Calculated properties

According to PBEsol on HSE06 geometries, S on Ge's site next to a vacancy of Ge in diamond-cubic Ge [Fd-3m] (at the measured lattice, charge +1, spin 1/2, about Cs symmetry, nucleus: S with 3 Ge at 2.41 Å, part of the defect, 3.95 Å from the atom with the most spin) (remark: probably depends on the cell's size; sensitive to the k-mesh; the isotropic part lacks core polarization) has an isotropic hyperfine parameter a for ³³S of 0.65 MHz and an anisotropic ³³S hyperfine parameter b (A∥ = a + 2b) of 0.22 MHz. According to r²SCAN on HSE06 geometries, a sulfur–zirconium defect pair (S_O–Zr_Hf) in baddeleyite-type HfO₂ (charge +1, spin 1/2, on the O site with 3 Hf at a mean 2.08 Å, about C1 symmetry, nucleus: S with 2 O at 2.35 to 2.58 Å, 3 Hf at 2.43 to 2.78 Å and 1 Zr at 2.89 Å, part of the defect and with the most spin) (remark: this charge is never the stable one; the isotropic part lacks core polarization) has an isotropic hyperfine parameter a for ³³S of 49.8 MHz and an anisotropic ³³S hyperfine parameter b (A∥ = a + 2b) of 56.2 MHz. At the r²SCAN on HSE06 geometries level, Ag on Zn's site next to S on O's site in wurtzite ZnO [P63mc] (charge 0, spin 1/2, about C3v symmetry, nucleus: S with 3 Zn at 2.27 Å and 1 Ag at 2.32 Å, part of the defect, 2.32 Å from the atom with the most spin) (remark: the isotropic part lacks core polarization) shows an isotropic hyperfine parameter a for ³³S of 55.7 MHz and an anisotropic ³³S hyperfine parameter b (A∥ = a + 2b) of 29.8 MHz. At the HSE level, a pair made of carbon-site sulfur and silicon-site vanadium in 4H-CSi [P6₃mc, No. 186] (4H polytype, charge 0, spin 3/2, on the quasi-cubic site of C and the quasi-cubic site of Si, about Cs symmetry, nucleus: S with 3 Si at 2.17 Å and 1 V at 2.30 Å, part of the defect, 2.3 Å from the atom with the most spin) (remark: the isotropic part lacks core polarization) shows an isotropic hyperfine parameter a for ³³S of -9.23 MHz and an anisotropic ³³S hyperfine parameter b (A∥ = a + 2b) of -0.17 MHz.